Relaxed structures from a DFT study of a free-standing (100) film of 6 cation layers cut from polar orthorhombic (Pca21) Hf0.5Zr0.5O2; polar axis c, Hf and Zr in alternate planes, with 1 × (O replaced by 2 Cl) on each face per 26 Å² cell

They can include metastable forms, forms that only their symmetry keeps from distorting, and reference structures, such as a clean host or a free molecule. Many lattices were held, and may come from another functional. Learned potentials proposed many of the starting structures, and made any amorphous part.

A film (4 Cl, 6 Hf, 22 O and 6 Zr atoms), relaxed in r2SCAN+rVV10:
38
Lattice="5.0387 0 0 0 5.0614 0 0 0 31.2" pbc="T T F"
Cl 0.887 4.615 6.98
Cl 2.976 2.148 7.444
Zr 1.279 3.493 9.069
O 0.53 1.725 9.358
Hf 3.797 0.956 9.451
O 4.43 4.091 9.554
O 2.111 4.904 10.404
O 2.646 2.378 10.512
O 4.469 0.684 11.397
Zr 3.676 3.792 11.659
Hf 1.321 1.218 11.854
O 0.449 3.131 12.235
O 2.657 4.994 13.02
O 2.673 2.446 13.147
O 0.372 0.572 13.724
Zr 1.325 3.741 14.203
Hf 3.655 1.193 14.524
O 4.6 3.084 14.964
O 2.292 4.987 15.608
O 2.292 2.438 15.747
O 4.624 0.566 16.347
Zr 3.669 3.716 16.821
Hf 1.339 1.203 17.139
O 0.391 3.079 17.595
O 2.684 4.986 18.208
O 2.653 2.435 18.333
O 0.437 0.596 19.064
Zr 1.319 3.739 19.502
Hf 3.678 1.244 19.67
O 4.457 3.187 19.922
O 2.693 4.9 20.846
O 2.157 2.33 20.954
O 4.509 1.515 21.706
Zr 3.861 3.442 21.92
O 0.574 4.238 21.876
Hf 1.333 0.941 22.218
Cl 2.964 4.814 23.884
Cl 0.806 2.203 24.22

A film (4 Cl, 6 Hf, 22 O and 6 Zr atoms), relaxed in r2SCAN+rVV10:
38
Lattice="5.0387 0 0 0 5.0614 0 0 0 31.4" pbc="T T F"
Cl 0.871 2.772 6.988
Cl 3 0.059 7.551
O 0.445 0.519 8.893
Zr 1.228 3.867 9.075
Hf 3.789 1.165 9.604
O 4.57 3.056 9.903
O 2.286 2.42 10.632
O 2.364 4.961 10.581
O 4.651 0.512 11.345
Zr 3.648 3.679 11.767
Hf 1.381 1.17 12.09
O 0.39 3.029 12.559
O 2.714 4.954 13.186
O 2.721 2.404 13.304
O 0.371 0.511 13.885
Zr 1.322 3.687 14.375
Hf 3.677 1.145 14.724
O 4.625 3.019 15.198
O 2.304 4.947 15.789
O 2.298 2.393 15.92
O 4.64 0.51 16.53
Zr 3.676 3.669 17.011
Hf 1.35 1.159 17.325
O 0.399 3.03 17.794
O 2.689 4.943 18.396
O 2.664 2.39 18.517
O 0.441 0.55 19.25
Zr 1.323 3.693 19.69
Hf 3.684 1.198 19.86
O 4.46 3.144 20.114
O 2.695 4.856 21.035
O 2.159 2.284 21.14
O 4.511 1.47 21.896
Zr 3.862 3.398 22.109
O 0.576 4.192 22.073
Hf 1.335 0.896 22.408
Cl 2.966 4.766 24.074
Cl 0.811 2.152 24.412
